DFT results

1. Bi₂RuFeO₆ (bismuth ruthenium iron oxide) (space group P4/mmm, tetragonal), under 8 GPa: PBE+U magnetic moment per atom 0.61 μB per atom
2. La₂FeAlO₆ (lanthanum iron aluminum oxide) (space group R-3, rhombohedral): GGA-PBEsol magnetic moment per atom 0.50 μB per atom
3. Ba₃YNiO₆ (barium yttrium nickel oxide) (space group R-3c, rhombohedral): r²SCAN magnetic moment per atom 0.09 μB per atom
4. CsK₂V₈O₁₇ (cesium potassium vanadium oxide) (space group Cm, monoclinic): PBE+U magnetic moment per atom 0.32 μB per atom
5. iron triantimonide (space group Im-3, cubic), uniaxial ε_[111] = -2.4%, ε_⊥ = 0: GGA-PBE magnetic moment per atom 0.25 μB per atom
6. In₂VCS (space group P-6m2, hexagonal): r²SCAN magnetic moment per atom 0.19 μB per atom
7. Heusler MnCo₂Si, under 5 GPa: r²SCAN magnetic moment per atom 1.25 μB per atom; vs experiment: MnCo2Si (L2_1 Heusler, Fm-3m) at ambient pressure: saturation moment per atom 1.25 μB
8. TiHf₂NbO₈ (titanium hafnium niobium oxide) (space group Cmm2, orthorhombic): r²SCAN magnetic moment per atom 0.08 μB per atom